r²SCAN predicts that the Be-Be pair (Be_Ga–Be_i) in wurtzite GaN [P63mc] (defect charge +1, Cs point symmetry) has a defect bond length d_Be-N (shortest) of 1.587 Å, a 2nd shortest Be–N bond length at the defect of 1.675 Å and a total spin magnetic moment of 0 μ_B.